LaHI2 [R3m, No. 160] by r²SCAN+rVV10, averaged at 300 K -> mean hole mass 1.62 mₑ